DFT results

Within binary-encounter-Bethe (BEB) theory on Hartree-Fock orbitals with an ωB97M-V threshold, gaseous RuCpH (name: (cyclopentadienyl)hydridoruthenium) (remark: not checked against measurements; Hartree-Fock's electronic state may differ from DFT's) is found to have a total electron-impact ionization cross section at 8 eV of 0.156 Å², a total electron-impact ionization cross section at 10 eV of 0.688 Å², a total electron-impact ionization cross section at 12 eV of 1.84 Å², a total electron-impact ionization cross section at 15 eV of 3.78 Å², a total electron-impact ionization cross section at 20 eV of 7.24 Å² and a total electron-impact ionization cross section at 30 eV of 12.2 Å².

Within binary-encounter-Bethe (BEB) theory on Hartree-Fock orbitals with an ωB97M-V threshold, gaseous Ni(dmamp) (name: (1-dimethylamino-2-methyl-2-propoxo)nickel) (remark: not checked against measurements; Hartree-Fock's electronic state may differ from DFT's) is found to have a total electron-impact ionization cross section at 8 eV of 0.368 Å², a total electron-impact ionization cross section at 10 eV of 0.841 Å², a total electron-impact ionization cross section at 12 eV of 1.45 Å², a total electron-impact ionization cross section at 15 eV of 2.88 Å², a total electron-impact ionization cross section at 20 eV of 6.72 Å² and a total electron-impact ionization cross section at 30 eV of 13.0 Å².

Within binary-encounter-Bethe (BEB) theory on Hartree-Fock orbitals with an ωB97M-V threshold, gaseous B(NMe3) (name: (trimethylamine)boron) (remark: not checked against measurements) is found to have a total electron-impact ionization cross section at 8 eV of 1.11 Å², a total electron-impact ionization cross section at 10 eV of 2.03 Å², a total electron-impact ionization cross section at 12 eV of 2.87 Å², a total electron-impact ionization cross section at 15 eV of 3.86 Å², a total electron-impact ionization cross section at 20 eV of 6.24 Å² and a total electron-impact ionization cross section at 30 eV of 9.97 Å².

Within binary-encounter-Bethe (BEB) theory on Hartree-Fock orbitals with an ωB97M-V threshold, gaseous Mo(Me-amd)2 (name: bis(N,N'-dimethylacetamidinato)molybdenum) (remark: not checked against measurements; Hartree-Fock's electronic state may differ from DFT's) is found to have a total electron-impact ionization cross section at 8 eV of 0.342 Å², a total electron-impact ionization cross section at 10 eV of 1.43 Å², a total electron-impact ionization cross section at 12 eV of 2.91 Å², a total electron-impact ionization cross section at 15 eV of 5.91 Å², a total electron-impact ionization cross section at 20 eV of 12.9 Å² and a total electron-impact ionization cross section at 30 eV of 23.3 Å².

Within binary-encounter-Bethe (BEB) theory on Hartree-Fock orbitals with an ωB97M-V threshold, gaseous PtMe2(cod) (name: (1,5-cyclooctadiene)dimethylplatinum) (remark: not checked against measurements; Hartree-Fock's electronic state may differ from DFT's) is found to have a total electron-impact ionization cross section at 8 eV of 0.0363 Å², a total electron-impact ionization cross section at 10 eV of 0.561 Å², a total electron-impact ionization cross section at 12 eV of 1.71 Å², a total electron-impact ionization cross section at 15 eV of 4.67 Å², a total electron-impact ionization cross section at 20 eV of 11.2 Å² and a total electron-impact ionization cross section at 30 eV of 21.0 Å².

Within binary-encounter-Bethe (BEB) theory on Hartree-Fock orbitals with an ωB97M-V threshold, gaseous AlCl(NiPr2) (name: chloro(diisopropylamido)aluminium) (remark: not checked against measurements) is found to have a total electron-impact ionization cross section at 8 eV of 0.0631 Å², a total electron-impact ionization cross section at 10 eV of 0.505 Å², a total electron-impact ionization cross section at 12 eV of 1.10 Å², a total electron-impact ionization cross section at 15 eV of 3.12 Å², a total electron-impact ionization cross section at 20 eV of 8.44 Å² and a total electron-impact ionization cross section at 30 eV of 16.1 Å².

gaseous Mo(NtBu)2Br (name: bromobis(tert-butylimido)molybdenum) was studied in binary-encounter-Bethe (BEB) theory on Hartree-Fock orbitals with an ωB97M-V threshold (remark: not checked against measurements; Hartree-Fock's electronic state may differ from DFT's), where its total electron-impact ionization cross section at 8 eV equals 0.0483 Å², its total electron-impact ionization cross section at 10 eV equals 0.492 Å², its total electron-impact ionization cross section at 12 eV equals 1.46 Å², its total electron-impact ionization cross section at 15 eV equals 4.32 Å², its total electron-impact ionization cross section at 20 eV equals 11.3 Å² and its total electron-impact ionization cross section at 30 eV equals 21.7 Å².

gaseous In(PH3) (name: (phosphine)indium) was studied in binary-encounter-Bethe (BEB) theory on Hartree-Fock orbitals with an ωB97M-V threshold (remark: not checked against measurements), where its total electron-impact ionization cross section at 8 eV equals 1.52 Å², its total electron-impact ionization cross section at 10 eV equals 2.64 Å², its total electron-impact ionization cross section at 12 eV equals 3.68 Å², its total electron-impact ionization cross section at 15 eV equals 5.01 Å², its total electron-impact ionization cross section at 20 eV equals 7.08 Å² and its total electron-impact ionization cross section at 30 eV equals 9.25 Å².

Within binary-encounter-Bethe (BEB) theory on Hartree-Fock orbitals with an ωB97M-V threshold, gaseous Hf(OEt) (name: ethoxohafnium) (remark: not checked against measurements; its ionization threshold is unsure; Hartree-Fock's electronic state may differ from DFT's) is found to have a total electron-impact ionization cross section at 8 eV of 1.04 Å², a total electron-impact ionization cross section at 10 eV of 2.46 Å², a total electron-impact ionization cross section at 12 eV of 3.56 Å², a total electron-impact ionization cross section at 15 eV of 5.10 Å², a total electron-impact ionization cross section at 20 eV of 7.55 Å² and a total electron-impact ionization cross section at 30 eV of 10.6 Å².

Within binary-encounter-Bethe (BEB) theory on Hartree-Fock orbitals with an ωB97M-V threshold, gaseous InH2(NiPr2) (name: (diisopropylamido)dihydridoindium) (remark: not checked against measurements) is found to have a total electron-impact ionization cross section at 8 eV of 0.0903 Å², a total electron-impact ionization cross section at 10 eV of 0.512 Å², a total electron-impact ionization cross section at 12 eV of 1.12 Å², a total electron-impact ionization cross section at 15 eV of 3.03 Å², a total electron-impact ionization cross section at 20 eV of 7.99 Å² and a total electron-impact ionization cross section at 30 eV of 15.2 Å².

gaseous Hf(OMe) (name: methoxohafnium) was studied in binary-encounter-Bethe (BEB) theory on Hartree-Fock orbitals with an ωB97M-V threshold (remark: not checked against measurements; its ionization threshold is unsure; Hartree-Fock's electronic state may differ from DFT's), where its total electron-impact ionization cross section at 8 eV equals 0.980 Å², its total electron-impact ionization cross section at 10 eV equals 2.38 Å², its total electron-impact ionization cross section at 12 eV equals 3.48 Å², its total electron-impact ionization cross section at 15 eV equals 4.92 Å², its total electron-impact ionization cross section at 20 eV equals 6.83 Å² and its total electron-impact ionization cross section at 30 eV equals 9.08 Å².